a-ZrO₂, Yb-for-Zr substitution (Yb(Zr)), averaged over sites, EF = E_VBM, chemical potentials from fcc Yb and ω-phase Zr; r²SCAN (remark: the same calculation in HSE06 failed its lab check; a learned potential made the glass; a lower structure may be missing); formation energy (charge 0): 3.04 eV
a-Hf₂₈.₆Al₅.₃Si₁.₉Zr₁.₉O₄₁.₈N₂₀.₆; r2SCAN+rVV10 (remark: a learned potential made the glass; this method failed its lab check; its conductivities tend to be low); Allen-Feldman thermal conductivity (100 K): 0.379 W/(m K); Allen-Feldman thermal conductivity (150 K): 0.526 W/(m K); Allen-Feldman thermal conductivity (200 K): 0.643 W/(m K); Allen-Feldman thermal conductivity (250 K): 0.732 W/(m K); Allen-Feldman thermal conductivity (400 K): 0.882 W/(m K); Allen-Feldman thermal conductivity (500 K): 0.929 W/(m K)